formula, symmetry, system, theory, remark, result
SiF4* → SiF3* + F* on Ru/Si-terminated RuSi(110) (CsCl-type) with 12.3 F per nm² already adsorbed, -, A = 0.97 nm², harmonic transition-state theory on rev-vdW-DF2, this method missed its lab check on clean surfaces' barriers; the surface itself rearranges; the layer rearranges into a lower form than its reference; an adsorbed state may be short-lived; the layer has a lower arrangement that the search missed; counts from the reactant's rearranged layer; may include a further rebuilding of the surface, log10 k_fwd (s⁻¹) at 200 °C -10.4; log10 k_fwd (s⁻¹) at 300 °C -6.6; log10 k_fwd (s⁻¹) at 400 °C -3.9
cubic Mo, Im-3m, "(100) cleavage through a layer of substitutional Y on Mo sites, Y areal density 2.52 nm⁻², i.e. 1 per 4 in-plane primitive cells, uncharged cell, interlayer spacing 1.58 Å at the cut", r2SCAN meta-GGA, r2SCAN probably overstates the clean faces' magnetism, unrelaxed separation energy at an opening displacement of 0.25 Å 0.401 J m⁻²; unrelaxed separation energy at an opening displacement of 0.45 Å 1.015 J m⁻²; unrelaxed separation energy at an opening displacement of 0.65 Å 1.723 J m⁻²; unrelaxed separation energy at an opening displacement of 0.9 Å 2.591 J m⁻²; unrelaxed separation energy at an opening displacement of 1.4 Å 3.991 J m⁻²; unrelaxed separation energy at an opening displacement of 2.2 Å 5.320 J m⁻²
tetragonal Ti2CN, I41/amd, "Mn diffusing by the vacancy mechanism, ordered alloy, substitutional on the Ti site, paired with a Ti vacancy", r2SCAN meta-GGA, -, "manganese Bader net charge in the minimum-energy state 1.39 e; magnetic moment of Mn in the lowest-energy state 2.58 Bohr magnetons; defect-induced volume change upon relaxation, lowest-energy state -3.6 Å³; closest Mn-C contact in the lowest-energy structure 1.98 Å; closest Mn-N contact in the lowest-energy structure 2.10 Å"
BSG oxide with a 4:15 B-to-Si atomic ratio (simulation cell Si30B8O72), -, "one CO2 molecule, at one cell's bottleneck, in a ring of 6 Si, 1 B and 7 O atoms, centred 1.88 Å from the nearest atom of the undisturbed glass, closest contact C to O 2.43 Å, at the transition state", r2SCAN+rVV10, the glass is a bond-switching model, sum of the net Bader charges of the molecule's atoms -0.04 e; maximum bond length in the molecule 1.169 Å; max. glass-atom displacement 0.58 Å; distortion energy of the glass matrix 0.59 eV
(0001) face of bare rhenium, -, "ordered monolayer of the amine C10H6F17N (R-NH2 → RNH2*, R = 1H,1H,2H,2H-perfluorodecyl), packing density 2.54 molecules/nm², 1 per supercell", optB88-vdW on rev-vdW-DF2 geometries, not checked against measurements, monolayer formation energy per molecule from the uncoated substrate and the vapor (negative values favorable) -2.29 eV
reaction NbCl5* → NbCl4* + Cl* on Si-terminated NbSi2(10-12) precovered with 3.3 N(CH3)2 per nm², -, A = 1.53 nm², r2SCAN+rVV10//rev-vdW-DF2, "the same calculation in rev-vdW-DF2 missed its lab check on clean surfaces' barriers; the layer rearranges into a higher form than its reference, and a lower one may exist; the saddle has no imaginary mode on a rigid slab; the surface itself rearranges; the search may have missed a lower arrangement of the layer", activation energy (E_a) relative to the adsorbed reactant state 0.18 eV
structurally distorted (100)-oriented cubic TaN with a bare surface, -, "surface Ta atom (bonded to 5 N and H; 0.7 Å below the adsorbate-free surface's top heavy atom) beside intact adsorbed Sn(NMe2)4, 0.65 nm⁻² coverage", r2SCAN on r2SCAN+rVV10 geometries, "the thin slab distorts; the surface is metastable, as it has a lower form; at best metastable, as a reacted form is lower", "Bader atomic charge q(Ta) in the electronic ground state 1.70 e; Q_Bader of Ta (final state, incl. core-hole charge) 1.19 e"
4H-SiC, -, "complex of a Mg atom occupying a Si lattice site and a Si-on-C antisite defect, 4H polytype, charge +4, Cs symmetry, local vibrational mode: the 2nd highest of 2 found about its light atoms, mostly of atoms other than the defect's Si, in a phonon gap", HSE06 at r2SCAN's lattice, "its lab check passed, but had no case like this; further local modes may be missing", harmonic wavenumber 657 cm-1
HfSiO4, I41/amd, "Sc on Hf's site, charge +1, spin 1, about C1 symmetry, nucleus: O with 1 Si at 1.71 Å, 1 Sc at 2.29 Å and 1 Hf at 2.40 Å, with the most spin", HSE06 hybrid DFT, "a lower, rearranged state exists", p-orbital spin population in the atom's PAW sphere 0.639 electrons
Si4O5N2 (amorphous), -, "reaction Si-N + H2 → Si-H + H-N of one molecule with one Si-N bond, reacting bond 1.84 Å, picked for a low TS and a low product, attacked Si CN = 3 O + 1 N, leaving N CN(Si) = 3, angles to the bond 110°/142°", r2SCAN on r2SCAN+rVV10 geometries, the same calculation in r2SCAN+rVV10 missed its lab check on reaction energies; a learned potential made the glass, "net reaction energy E_rxn (reference: molecule in vacuum and empty glass matrix, negative values favorable) -1.45 eV"
hexagonal Ru, P63/mmc, Sb on a lattice site, RPBE on r2SCAN geometries, not checked against measurements, heat of solution of Sb from bulk antimony 0.79 eV
orthorhombic Mo2C, Pbcn, "interstitial B, B incorporated from B2H6 with loss of H2, at its preferred site coordinated to 6 Mo and 2 C", r2SCAN meta-GGA, not checked against measurements, solution energy without ZPE correction 0.82 eV; ZPE-corrected solution energy 0.50 eV
zincblende GaAs, F-43m, "Ga-on-As antisite defect, total magnetic moment 3 μB for q = +1 and 2 μB for q = 0", HSE06 + one-dimensional multiphonon theory, "the spin is unsure; such values missed their lab check badly, and real capture can be far faster", "hole capture cross-section σ_p at 300 K via direct multiphonon emission, defect charge q = 0 before capture 1.9e-14 cm²; hole capture cross-section σ_p at 150 K via direct multiphonon emission, defect charge q = 0 before capture 2.2e-14 cm²; hole capture cross-section σ_p at 450 K via direct multiphonon emission, defect charge q = 0 before capture 1.5e-14 cm²; direct multiphonon hole capture coefficient at 300 K for the defect in charge state 0 2.8e-07 cm³/s; apparent activation energy E_σ for hole capture at charge 0, from the cross-section near 300 K -0.01 eV"
diamond cubic Si, Fd-3m, "Zn on Si's site next to interstitial Co, in its lowest form at each charge", HSE06 hybrid DFT, the spin is unsure, "(0/-1) charge transition level above the VBM at -1.5% hydrostatic volume change 0.378 eV; (0/-1) charge transition level above the VBM at +1.5% hydrostatic volume change 0.389 eV; E_v-referenced 0/-1 charge-state transition energy at -2% biaxial strain in the (001) plane, most favourable orientation 0.367 eV; E_v-referenced 0/-1 charge-state transition energy at +2% biaxial strain in the (001) plane, most favourable orientation 0.295 eV; thermodynamic transition level (0/-1) relative to the valence band maximum, uniaxial stress along [110] giving -1% strain, energetically preferred orientation 0.362 eV; thermodynamic transition level (0/-1) relative to the valence band maximum, uniaxial stress along [110] giving +1% strain, energetically preferred orientation 0.366 eV"
lone P ad-atom on Pt(100), -, -, r2SCAN+rVV10, not checked against measurements, energy change on adsorbing an isolated atom on the surface (negative if bound) -6.803 eV
tetragonal NbAl3, I4/mmm, "D022, uniaxial [100] tension under a fixed hydrostatic pressure of 8 GPa, all other stress components relaxed, stress and strain taken as increments from the hydrostatic state", r2SCAN meta-GGA, -, relative change in volume ΔV/V_0 under 1% tensile strain 0.5 %; relative change in volume ΔV/V_0 under 2.5% tensile strain 1.3 %; relative change in volume ΔV/V_0 under 5% tensile strain 2.6 %; relative change in volume ΔV/V_0 under 7.5% tensile strain 4.1 %; relative change in volume ΔV/V_0 under 10% tensile strain 5.5 %; relative change in volume ΔV/V_0 under 12.5% tensile strain 6.9 %
shorted FeCAP made of (001)-oriented Pca21 ZrO2 and W(110) electrodes, -, "8 cation planes thick, bcc W strained to fit the film, abrupt single-domain model, polarization counted from cubic fluorite, with 1 O removed for each outermost cation at its top interface, polarized toward the top interface", PBEsol on r2SCAN+rVV10 geometries, not checked against measurements, Φ_n(top interface) − Φ_n(stoichiometric top interface) -1.25 eV
cubic Cu3Au, Pm-3m, "cleavage along the (100) plane, L1₂ structure, cleaved between planes 1.87 Å apart, pure Cu termination on one face and mixed Cu–Au on the other", r2SCAN meta-GGA, -, decohesion stress at 0.15 Å opening without atomic relaxation 11.8 GPa; decohesion stress at 0.3 Å opening without atomic relaxation 17.8 GPa; decohesion stress at 0.45 Å opening without atomic relaxation 20.5 GPa; decohesion stress at 0.56 Å opening without atomic relaxation 21.1 GPa; decohesion stress at 0.6 Å opening without atomic relaxation 21.0 GPa; decohesion stress at 0.8 Å opening without atomic relaxation 19.5 GPa
diffusion of the Mo vacancy along the coincidence interface of tetragonal MoSi2(110) with N-terminated TiN(111), -, "4:9 coincidence cell, rotation angle 0.1°, TiN strained by 0.9% and 0.6%", r2SCAN meta-GGA, this method missed its lab check; an idealized interface; not relaxed in its magnetic state, segregation energy relative to the same defect in bulk MoSi2 (negative = favourable) -3.02 eV
"thermal ALD of IrSi on Si-terminated IrSi(011) (axes b < a < c) from IrCp(CO)2, then Si2Cl6, then H2", -, "doses: 10 Pa for 2 s then 100 Pa for 10 s then 100 Pa for 10 s, with 5 s purges", a mean-field microkinetic model on r2SCAN+rVV10//rev-vdW-DF2 (worse than guessing on published processes), "this model missed its lab check; growth from the precursor alone may be false; the precursor already loosens a ligand as it lands; the model has no sink for the precursor's carbon, so any that stays limits growth", "ALD window lower temperature limit, 50–400 °C scan 350 °C"
Ge(110) covered with hydrogen except at the reacting site, -, "band of the scissor of BH2 bonded to Ge (one mode per cell) at the reacting site after the step BH3(g) → BH2* + H* (at two bonded surface atoms (bare Ge and bare Ge)), simulation cell of 1.4 nm²", rev-vdW-DF2, the product may have lower forms, harmonic wavenumber 1076 cm-1
amorphous Ga-Zn-O with Ga:Zn = 1:2, -, "Zn atom (bonded to 4 O at 1.89 to 2.11 Å), non-defective cell, melt-quench realization 5", HSE06 on r2SCAN geometries, such values missed their lab check; a learned potential made the glass, C_Q (e²qQ/h) of ⁶⁷Zn -25.4 MHz
hydroxylated (001) face of monoclinic-phase HfO2 bearing 7.6 bridging OH groups per square nanometer, -, "surface Hf atom (bonded to 6 O, and to O of the adsorbate; 1.1 Å below the adsorbate-free surface's top heavy atom; one of 2 alike) beside intact adsorbed CO2, 0.95 nm⁻² coverage", r2SCAN on r2SCAN+rVV10 geometries, a bond of the surface opens, "Bader atomic charge q(Hf) in the electronic ground state 2.66 e; Q_Bader of Hf (final state, incl. core-hole charge) 2.80 e; initial-state Hf 4f7/2 CLS range over like atoms (max − min) 0.25 eV"
amorphous In-Zn-O with In:Zn = 1:5, -, "O atom (neighbours Zn at 1.87 Å (which has 3 O), Zn at 1.95 Å (3 O), Zn at 1.98 Å (4 O); 3.16 Å from the defect) at an O vacancy with one H 2.0 Å away (charge 0; as H on metal; the missing O was bonded to 4 Zn; the metals nearest to the vacant site are Zn at 1.9 Å, Zn at 1.9 Å, Zn at 2.3 Å, Zn at 2.4 Å and Zn at 3.4 Å)", HSE06 on r2SCAN geometries, not checked against measurements; a learned potential made the glass; it may ionize in a larger cell; this form is never the stable one in HSE06, A_iso(¹⁷O) -72.3 MHz; ¹⁷O hyperfine coupling A_xx (smallest-magnitude principal value) -60.1 MHz; ¹⁷O HFC tensor principal value of intermediate magnitude -61.2 MHz; largest-magnitude principal value of the ¹⁷O hyperfine tensor -95.5 MHz
the reaction Rh(EtCp)(cod)* → Rh(cyclo[C(CHCH3)CHCHCHCH])(cod)* + H* on Rh(211), -, "cod: 1,5-cyclooctadiene", rev-vdW-DF2, -, "C-H separation at the saddle point for the dissociating bond 1.56 Å; abs(ν_imag) at the TS, rigid slab 787 cm-1; net Bader charge on the adsorbate in the activated complex -0.22 e; E_ZPE(TS) − E_ZPE(IS) -0.14 eV"
monoclinic Ga2O3, -, "complex of a Ca atom occupying a Ga lattice site and a Fe atom occupying a Ga lattice site, ground-state structure at each charge state q", HSE06 hybrid DFT, the supercell may bias an open shell's anisotropy; not checked against measurements, (+1/0) charge transition level above the VBM at -1.5% hydrostatic volume change 0.661 eV; (+1/0) charge transition level above the VBM at +1.5% hydrostatic volume change 0.564 eV; thermodynamic transition level ε(+1/0) relative to the valence band maximum under -2% biaxial strain in the (001) plane 0.717 eV; thermodynamic transition level ε(+1/0) relative to the valence band maximum under +2% biaxial strain in the (001) plane 0.407 eV; (+1/0) charge transition level above the VBM at -1% strain under uniaxial stress along [100] 0.667 eV; (+1/0) charge transition level above the VBM at +1% strain under uniaxial stress along [100] 0.552 eV
bare (110) surface of NiAl, -, "ordered monolayer of the phosphonic acid C11H26NO3P (R-PO(OH)2 → RPO3H* + ½ H2, R = 11-aminoundecyl)", optB88-vdW on rev-vdW-DF2 geometries, "not checked against measurements; a small difference, which magnifies errors", "ΔE per added molecule (3.46 → 4.33 molecules/nm², ΔE < 0 favorable) -4.5 eV"
the aqueous cleavage of the Ge-Ge bond of Ge(OGeH3)2(GeH3)-GeH3 (a cluster model of germanium under its native oxide) by OH⁻, -, "3 further explicit waters, etchant at 1 mol/L, associative path", ωB97M-V/C-PCM//B3LYP-D4, this method missed its lab check; the change with temperature is unreliable; ωB97M-V's barriers for Ge and SiGe are far above those from measured etch rates, base-10 logarithm of the per-bond Eyring rate in s⁻¹ at 80 °C and an etchant concentration of 1 mol L⁻¹ 1.7
α-quartz SiO2, -, "complex of a Hf atom occupying a Si lattice site and interstitial Na, total magnetic moment 1 μB for q = 0 and 0 μB for q = -1", HSE06 hybrid DFT, "one charge is never the lowest (negative U); a lower electronic state was found; one vibration describes it poorly; such barriers missed their lab check, and real ones can be far lower", "electron capture barrier E_b (classical, CCD, initial charge state q = 0) 0.55 eV; Marcus-theory energy barrier to electron capture, initial charge 0 0.07 eV; Marcus hole-capture barrier, q = -1 0.73 eV"
zincblende GaSb, F-43m, "Na atom occupying a Ga lattice site, 1×10²⁰ cm⁻³ defects in the -2 charge state, Na displaced on relaxation into an interstitial–vacancy-like pair, without phonon–carrier scattering", r2SCAN + T-matrix and Boltzmann transport, this method missed its lab check on dopants that give free carriers; the defect's scattering is probably a little low, lattice thermal conductivity at 300 K with defect scattering from force-constant changes only 11.4 W m⁻¹ K⁻¹
surface reaction NiCl2(ads) + H(ads) → NiCl(ads) + HCl(ads) on Ni(111), -, -, r2SCAN+rVV10//rev-vdW-DF2, this method puts whole depositions too far uphill, energy of reaction with all species adsorbed separately 2.04 eV
monoclinic InGaZnO4, P2/m, "complex of a Li atom occupying a Zn lattice site and a Mg atom occupying a Zn lattice site, Ga and Zn ordered in rows, charge 0, spin 1/2, about C1 symmetry, nucleus: In with 6 O at 2.14 to 2.26 Å, 3.11 Å from the atom with the most spin", HSE06 hybrid DFT, the isotropic part lacks core polarization, Fermi contact hyperfine parameter a of ¹¹⁵In -15.4 MHz; b(¹¹⁵In) (A∥ = a + 2b) -0.53 MHz